{"formula": "Ce2 N6 V1 W1", "sg": "#14", "xc": "DFT (r2SCAN)", "density of states at the Fermi level with spin-orbit coupling [per eV per atom]": 0.37}
{"formula": "C1 Sn3 Y5", "sg": "#193", "xc": "DFT (r2SCAN)", "density of states at the Fermi level with spin-orbit coupling [per eV per atom]": 0.66}
{"formula": "Au2 Sc1 Zr1", "sg": "#6", "xc": "DFT (r2SCAN)", "density of states at the Fermi level with spin-orbit coupling [per eV per atom]": 0.62}
{"formula": "F12 Rb1 Tl4", "sg": "#229", "xc": "DFT (r2SCAN)", "density of states at the Fermi level with spin-orbit coupling [per eV per atom]": 0.07}
{"formula": "Ca2 Cu1 Ni3 Sb4", "sg": "#115", "xc": "DFT (r2SCAN)", "density of states at the Fermi level with spin-orbit coupling [per eV per atom]": 0.42}
{"formula": "RaCoAm2S5", "sg": "I4/mcm", "xc": "DFT (r2SCAN)", "density of states at the Fermi level with spin-orbit coupling [per eV per atom]": 0.91}
{"formula": "Mg3Ag2Au4", "sg": "C2/c", "xc": "DFT (r2SCAN)", "density of states at the Fermi level with spin-orbit coupling [per eV per atom]": 0.26}
{"formula": "Ba2NiPdSb2", "sg": "P-6m2", "xc": "r²SCAN+rVV10", "density of states at the Fermi level with spin-orbit coupling [per eV per atom]": 0.63}